{"compound": "Pt4Ag", "space_group": "R-3m", "system": "(0001) surface, 11.6 Å film", "method": "DFT (r2SCAN)", "work function φ [eV]": 5.84}
{"compound": "GeSiC", "space_group": "I41md", "system": "(110) surface, 5.9 Å film", "method": "DFT (r2SCAN)", "work function φ [eV]": 5.16}
{"compound": "tetragonal NiCuIn4", "space_group": "#123", "system": "(101) surface plane, 3.6 Å thin film", "method": "DFT (PBEsol)", "remark": "doubtful", "work function φ [eV]": 4.10}
{"compound": "VB3", "space_group": "R-3m", "system": "(11-20) surface, 7.3 Å film", "method": "hybrid DFT (HSE06)", "work function φ [eV]": 4.84}
{"compound": "Co", "system": "(0001)-oriented slab, ca. 15 Å thick", "method": "hybrid DFT (HSE06)", "work function φ [eV]": 4.49}
{"compound": "hexagonal GdPdIn", "space_group": "#189", "system": "(10-10) surface plane, 19.7 Å thin film", "method": "DFT (r2SCAN)", "work function φ [eV]": 3.32}
{"compound": "ScHf2Si2", "space_group": "P4/mbm", "system": "(100) surface, 10.5 Å film", "method": "DFT (PBEsol)", "work function φ [eV]": 3.74}
{"compound": "ZrTe", "system": "sheet", "method": "DFT (PBEsol)", "work function φ [eV]": 3.68}
{"compound": "PdCo2Ta4Se12", "system": "neutral Ta-on-Co antisite defect in a sheet, 38 atoms/cell", "method": "DFT (r2SCAN)", "remark": "doubtful", "work function φ [eV]": 4.94}
{"compound": "orthorhombic La4GeP2", "space_group": "#63", "system": "(010) surface plane, 13.7 Å thin film", "method": "r2SCAN+SOC", "work function φ [eV]": 2.78}
{"compound": "trigonal YGa3Al2", "space_group": "#164", "system": "(10-10) surface plane, 7.8 Å thin film", "method": "hybrid DFT (HSE06)", "work function φ [eV]": 4.31}
{"compound": "tetragonal Sc5RhPd4", "space_group": "#123", "system": "(110) surface plane, 9.2 Å thin film", "method": "DFT (PBEsol)", "work function φ [eV]": 3.72}
{"compound": "trigonal PtB", "space_group": "#164", "system": "(10-10) surface plane, 10.6 Å thin film", "method": "hybrid DFT (HSE06)", "remark": "doubtful", "work function φ [eV]": 5.48}
{"compound": "Y2CrMoCSi2", "space_group": "Cm", "system": "(010) surface, 9.3 Å film", "method": "DFT (PBEsol)", "work function φ [eV]": 3.85}
{"compound": "rhombohedral NbSeTe", "space_group": "#160", "system": "two-dimensional (2D) nanosheet, 1 layer thick", "method": "HSE06+D3(BJ)", "remark": "doubtful", "work function φ [eV]": 5.49}
{"compound": "trigonal Ni2Cu7", "space_group": "#162", "system": "(10-10) surface plane, 11.2 Å thin film", "method": "DFT (r2SCAN)", "work function φ [eV]": 4.47}
{"compound": "tetragonal Sr2Pt2Pd2P3", "space_group": "#119", "system": "(100) surface plane, 8.3 Å thin film", "method": "SOGGA", "work function φ [eV]": 3.84}
{"compound": "TiGa2", "system": "(001)-oriented slab, ca. 12 Å thick", "method": "SG4", "work function φ [eV]": 4.00}
{"compound": "trigonal PdNiAuIn2", "space_group": "#156", "system": "(11-20) surface plane, 8.7 Å thin film", "method": "vdW-DF-C09", "work function φ [eV]": 4.38}
{"compound": "tetragonal Fe3Pt2", "space_group": "#139", "system": "(001) surface plane, 9.2 Å thin film", "method": "WC", "work function φ [eV]": 3.98}
{"compound": "monoclinic K2IrCl2Br4", "space_group": "#12", "system": "(001) surface plane, 11.7 Å thin film", "method": "vdW-DF-cx", "remark": "doubtful", "work function φ [eV]": 5.84}
{"compound": "CaLa2Ru", "space_group": "C2/m", "system": "(100) surface, 6.3 Å film", "method": "r2SCAN+SOC", "work function φ [eV]": 2.72}
{"compound": "MnSbTe", "space_group": "P3m1", "system": "sheet, 1 layer", "method": "rVV10", "remark": "doubtful", "work function φ [eV]": 4.68}
{"compound": "YAuBi2", "system": "(101)-oriented slab, ~8 Å thick ({112} of the parent tetragonal lattice)", "method": "rev-vdW-DF2", "work function φ [eV]": 4.34}